B2AsSb(11-20) [P3m1] (7.1 Å thick film) was studied in DFT (PBEsol), where its ionization potential (IP) equals 5.01 eV.
A 2D form of NdLaTe6 [Amm2] (2 ML) was studied in PBE+D3(BJ), where its largest local spin magnetic moment μ_spin equals 3.162 μB.
Ga substituting for In in wurtzite InN [P63mc] (1 in 18) was studied in DFT-LDA, where its calculated E_gap (HOMO-LUMO) equals 0.000 eV.
The neutral V_As defect (site 2 of 2) in Al3PAs2 [P3m1] (supercell of 54 atoms) was studied in r2SCAN meta-GGA (remark: doubtful: the moment doesn't fit the electron count, so bands are partly filled on this k-mesh), where its total magnetization of the cell equals 0.750 μB and its largest local spin magnetic moment μ_spin equals 0.071 μB.
AuCuIn2 [P-3m1] was studied in DFT (PBEsol), where its a-axis lattice constant equals 4.215 Å, its c-axis lattice parameter equals 5.207 Å, its density equals 10.16 g/cc, its average nearest-neighbor distance equals 2.655 Å and its mean separation ⟨d⟩ between indium and its 6 closest neighbors equals 2.762 Å.
MgSiAs2 [P3m1] was studied in PET-OMat-S (machine-learned potential), where its elastic constant C44 equals 20.80 GPa, its polycrystalline Poisson's ratio ν (Hill average) equals 0.350, its isotropic aggregate V_P equals 4.554 km s⁻¹, its polycrystalline transverse sound velocity equals 2.186 km s⁻¹ and its elastic-constant Debye temperature T_D equals 251.3 K.
Within DFT (PBEsol), ilmenite cadmium metastannate(0001) [R-3] (5.0 Å thick film) is found to have an electron affinity χ of 4.14 eV.
Zn3SSe2(11-20) [P3m1] (4.0 Å thick film) was studied in HSE06@PBE, where its ionization potential (IP) equals 6.68 eV.